## ilmenite NaBiO3 in R-3
r2SCAN+rVV10 results
E_f: -1.32 eV atom⁻¹

## Sr2Zn2As3 in C2/m
r2SCAN results
net magnetic moment μ: 0.00 Bohr magnetons per atom

## Na2BaSnS4 in I-42m
r2SCAN results
net magnetic moment μ: 0.00 Bohr magnetons per atom

## Ti4ZnGa3 in Fmmm
r2SCAN results
shear modulus of elasticity: 69 GPa
Young's modulus E: 176 GPa

## Zr2NiAl3 in R-3m, (21-31) surface plane
r2SCAN results
surface energy γ: 2.04 J/m^2

## normal spinel Mg2TiO4
r2SCAN+U results
average volume per atom: 10.5 Å³ per atom

## GaTa4Se8 in F-43m
r2SCAN, from the optical spectrum results
conduction-electron plasma energy: 1.29 eV

## Nb2O3 in C2/c
r2SCAN results
E_f: -2.56 eV atom⁻¹